- SnNbO4 (space group C2/c): HSE06 calculated E_gap 2.41 eV